Crystal & Symmetry & Case & Functional & Remark & Result \\
\hline
clean W(100) & - & one impact of a neutral 25 eV He atom, incident along the normal, on a line that passes 1.86 Å from W at the top and 1.99 Å from W at the top, slab at 0 K & RPBE molecular dynamics & not checked against measurements; the slab relaxed to another structure in this functional; one trajectory, not a mean & kinetic energy of the transmitted He 10.68 eV; share of its energy that the transmitted He keeps 42.7 % \\
Re & P6$_{3}$/mmc, #194 & free-standing 0.74 nm diameter [2-1-10] nanowire, 8 atoms per repeat & RPBE on rescaled r2SCAN geometries & not checked against measurements; partly reconstructed from the ideal cut & E − E$_{bulk}$ per atom at 0 K 1.582 eV atom⁻¹; excess energy normalized by the nominal surface area at 0 K 3.12 J m-2 \\
non-defective Si–O bond near the interface of amorphous SiO$_{2}$ on the β-Ga$_{2}$O$_{3}$($\bar{2}$01) surface & - & 1.7 Å into the amorphous SiO2 from interface 1, total charge 0, reaction: Si-O + H2O → Si-OH + H-O & r2SCAN+rVV10 & one path at one site in one model; the bonds that change differ from those named; not checked against measurements & forward activation energy 0.08 eV; reverse barrier 1.11 eV; reaction energy (negative = exothermic) -1.03 eV \\
O/Ru(0001) at θ = 1/4 ML, hcp hollow sites, (2×2) & - & band of the symmetric N-C stretch of CH3 bonded to N (one mode per cell) at the reacting site after the step SiMe3(NMe2) → SiMe3* + NMe2*, 1.0 nm² cell & GGA-PBEsol & the product may have lower forms & average length of the bonds undergoing the stretching vibration 1.459 angstrom \\
RuSi & Pm-3m & in biaxial tension in (100), equal strains in the plane, free along its normal & r²SCAN & - & smallest elastic wave modulus when biaxially strained by 4% 40.0 GPa; smallest elastic wave modulus when biaxially strained by 6% 25.6 GPa \\
TiSi & Pnma & Mg on Ti's site & r²SCAN & not checked against measurements & defect formation energy of dissolved Mg, chemical potentials fixed by bulk Mg and bulk Ti 2.44 eV \\
Co$_{2}$Si & Pnma, #62 & randomly placed Si vacancies, 6.2 per 100 lattice sites, or 19% of the Si sites, begun with parallel moments & LDA on PBEsol geometries & any ferromagnetism of this host is weak, and may not be real; not fully relaxed & electronic density of states at the Fermi energy, N(E$_{F}$) 1.2 states/(eV atom) \\
hexagonal La$_{2}$O$_{3}$ & P$\bar{3}$m1, #164 & zirconium–nitrogen complex ($\mathrm{Zr_{La}}$–$\mathrm{N_{O}}$), charge +1, spin 1/2, on the O site with 6 La at a mean 2.73 Å, about C1 symmetry, nucleus: La with 6 O at 2.35 to 2.72 Å and 1 N at 2.76 Å, 2.76 Å from the atom with the most spin & PBEsol on HSE06 geometries & this charge is never the stable one & Voronoi spin population of the atom -0.002 electrons \\